DFT results

Crystal; Symmetry; Method; Closest approach in energy of the top valence band to the next lower band around the VBM [eV]; Effective hole mass m_h* along the direction of smallest mass [mₑ]; Depth of the highest opposite-spin valence state below the valence band maximum [eV]; Energy separation to the next band at the valence band maximum [eV]
Co1 Ho3 O6; Cmc2_1; r²SCAN+rVV10; 0.00; 15.25; 0.62; 0.01
O5 Sr1 V2; Pmmn; r²SCAN+rVV10; 0.00; 2.82; 0.00; 0.01
F2 Na1 Nb1 O2; P2_1/c; r²SCAN+rVV10; 0.00; 4.15; 0.00; 0.00
Y3CoO6; Cmc21; r²SCAN+rVV10; 0.00; 19.09; 0.63; 0.01